Calculated properties

Ge2TeS, sheet by PW91 -> enthalpy of mixing from the two-dimensional end members GeTe and GeS of the same structure type 21.26 meV per atom
Ge6Te5S, nanosheet by DFT-LDA -> enthalpy of mixing from the two-dimensional end members GeTe and GeS of the same structure type 15.68 meV per atom